- orthorhombic Hf0.5Zr0.5O2 between W(001) electrodes with 6.0 more O per nm², W atom (bonded to 1 H at 1.86 Å, 2 O at 2.16 to 2.17 Å and 6 W at 2.66 to 3.41 Å; bonded to the added H; in the electrode's outer plane that the polarization points towards) at interstitial H (0.4 Å outside the electrode's outer plane that the polarization points towards) in a stack: r²SCAN ΔSCF (remark: atoms' shifts narrowly missed their lab check; one small model of the interface; the stack has a lower, rebuilt form) W 4f chemical shift relative to the same atom in the absence of the defect -0.04 eV
- ruthenium (#194), in hydrostatic tension: r²SCAN (remark: past the first instability in r2SCAN) strain energy at 10% mean linear strain 880.1 meV/atom, strain energy at 12% mean linear strain 1180.3 meV/atom, strain energy at 14% mean linear strain 1496.4 meV/atom, strain energy at 16% mean linear strain 1822.2 meV/atom, strain energy at 18% mean linear strain 2149.7 meV/atom
- YCu<sub>2</sub>Si<sub>2</sub> (#139): GGA-PBEsol (remark: not checked against measurements) (ħω_p,a)² 25.5 eV², ħ²ω_p² (Drude, E ∥ c) 26.8 eV²
- gaseous In(NMe3), name: (trimethylamine)indium: ωB97M-V//ωB97X-D3(BJ) (remark: more diffuse functions might bind the anion more; the ion is at best metastable) weight of In-centered 5p orbitals in the relaxed anion's excess-electron orbital 98 %, RMS orbital radius of the additional electron in the relaxed negative ion 3.0 Å